DFT results

formula  symmetry  theory  calculated bandgap energy [eV]
NaLiHg2Cl6  Pmc2_1  HSE06  3.9